crystal & case & method & remark & result \\
\hline
unsupported 8-cation-layer ZrO₂ (1̄11) slab cleaved from the monoclinic P21/c phase & each face losing 4 O per 44 Å² and gaining 2 F for every O lost & r²SCAN+rVV10 & not checked against measurements & mean cation–O bond length for 3-coordinate O at the surface 2.07 Å; mean net Bader charge of surface O coordinated to 3 metal atoms -1.26 e; mean cation–O bond length for 4-coordinate O at the surface 2.21 Å; mean net Bader charge of surface O coordinated to 4 metal atoms -1.33 e \\
freestanding (011)-oriented Hf₀.₅Zr₀.₅O₂ thin film 8 cation layers thick, cut from the ferroelectric orthorhombic Pca2_1 phase & c as the polar axis, Hf layers alternating with Zr layers, each surface carrying 1 adsorbed H₂O per 37 Å² & r²SCAN+rVV10 & not checked against measurements; it may have no barrier to the lower form; only metastable & ⟨M–O⟩ bond length of 3-coordinated O at the positive polar (P⁺) termination 2.11 Å; avg. Bader charge of O (CN = 3, +P surface) -1.31 e; d_avg(OH–cation) for 1-coordinate OH at the positive polar surface 2.01 Å; mean Bader charge of OH ligands bound to 1 cation on the face at the positive end of the polarization -0.67 e; mean bond length ⟨d⟩ between OH and its 2 cation neighbours on the face with positive bound charge 2.20 Å; average QTAIM charge of OH with 2 cation neighbors at the surface with positive polarization charge -0.71 e \\
unsupported 5-cation-layer HfO₂ (1̄11) slab cleaved from the monoclinic P21/c phase & 3 H₂O adsorbed on each surface per 44 Å² cell & r²SCAN+rVV10 & not checked against measurements & mean cation–O bond length for 3-coordinate O at the surface 2.11 Å; mean net Bader charge of surface O coordinated to 3 metal atoms -1.31 e; mean cation–O bond length for 4-coordinate O at the surface 2.17 Å; mean net Bader charge of surface O coordinated to 4 metal atoms -1.35 e; mean surface M–(μ_1-OH) distance 2.19 Å; average Bader charge per surface OH with 1 cation neighbor -0.70 e \\
substrate-free film with 6 layers of cations cut parallel to (100) from a theta-phase Al₂O₃ crystal (C2/m) & indexing cell 11.8 × 2.9 × 5.6 Å, surface cell 2×1, H₂O coverage per face: 3 per 33 Å² & r²SCAN+rVV10 & not checked against measurements & mean cation–O bond length for 3-coordinate O at the surface 1.88 Å; mean net Bader charge of surface O coordinated to 3 metal atoms -1.65 e; average Bader charge of surface H₂O not bonded to any cation -0.03 e; mean surface M–(μ_1-H₂O) distance 2.12 Å; average Bader charge per surface H₂O with 1 cation neighbor -0.02 e \\